DFT results

[PBEsol on r2SCAN geometries] WSi2 (I4/mmm), Hf on W's site (remark: not checked against measurements; may not be converged with the cell's size): Hf impurity formation energy, referenced to bulk Hf and bulk W = 0.34 eV
[PBEsol + Kubo-Greenwood] ScAl3 (Pm-3m), randomly placed Mg atoms on Al sites, c = 2.9/100 per lattice site, or 4% relative to Al sites only, static ions, directional average (remark: the extrapolation to zero broadening is over 20% unsure): residual electrical resistivity = 4.0 micro-ohm cm, ρ_res/c (c = defect concentration) = 1.4 μΩ cm per % of sites